Al4P2AsSb (P3m1) by hybrid DFT (HSE06) -> formation enthalpy -0.53 eV atom⁻¹
Mg2Y2LuIn (P-3m1) by DFT (PBEsol) -> lowest zone-centre optic mode frequency (negative when imaginary) 75.47 cm⁻¹